Simulation summary

A (11-20)-oriented surface of hexagonal KMgAs (potassium magnesium arsenide) (space group P63mc, no. 186) (thickness t = 6.7 Å) was studied in MACE-MPA-0 (machine-learned potential), where its surface energy per unit area equals 0.46 J/m^2. Within DFT (LDA), In substituting for Sn in ThCoSn (space group P-62m) (1 in 9) is found to have a density of electronic states g(E) within roughly 0.4 eV on either side of the Fermi level of 0.548 states/eV per atom.